(010) Se₃Tl₂ surface (C2/c, monoclinic), t_film = 12.6 Å by PBEsol → surface energy 0.22 J/m2
VNi6In (P4/mmm) by MS-PBEl (remark: doubtful: the average over energy may be far from the value at the Fermi level itself, and can even change the other way) → density of states within about 0.4 eV of the Fermi level 0.673 states/eV per atom
(110) Al₄MnPd₃ surface (P4/mmm, tetragonal), t_film = 4.2 Å by HSE06 (remark: doubtful: it includes the strain energy of another functional's geometry) → surface energy 1.14 J/m2
Ge₂Ru₂Yb (I4/mmm, tetragonal) by r2SCAN → volume 17.7 Å³/atom